DFT results

| formula | system | theory | remark | result |
|---|---|---|---|---|
| amorphous Si3N4 with 4.3 NH2 and 4.3 NH per nm² | MoOF4 adsorbed, 1.16 nm² cell | transition-state theory on r2SCAN+rVV10 | not checked against measurements; an electron probably moves on adsorption; one patch of a glass that a learned potential made; the slab has a lower form | Arrhenius activation energy E_a,des for desorption of the intact molecule, T = 250 °C 1.42 eV; log10 of the attempt frequency for molecular desorption in s⁻¹ at 250 °C 17.1; log10 of the rate constant for non-dissociative desorption in s⁻¹ at 150 °C 0.1; log10 of the rate constant for non-dissociative desorption in s⁻¹ at 250 °C 3.4; log10 of the rate constant for non-dissociative desorption in s⁻¹ at 350 °C 5.6; log10 of the rate constant for non-dissociative desorption in s⁻¹ at 450 °C 7.1 |
| methylated amorphous SiO₂ as a model for SiOCH, with 2.8 Si–CH₃ nm⁻² and 1.4 OH nm⁻² | trimethylaluminium adsorbed, lateral cell area: 1.45 nm² | transition-state theory on rev-vdW-DF2//r2SCAN+rVV10 | not checked against measurements; one patch of a glass that a learned potential made; the slab may have a lower form | Arrhenius activation energy E_a,des for desorption of the intact molecule, T = 250 °C 0.75 eV; log10 of the rate constant for non-dissociative desorption in s⁻¹ at 150 °C 9.0; log10 of the rate constant for non-dissociative desorption in s⁻¹ at 250 °C 10.7; log10 of the rate constant for non-dissociative desorption in s⁻¹ at 350 °C 11.8; log10 of the rate constant for non-dissociative desorption in s⁻¹ at 450 °C 12.6 |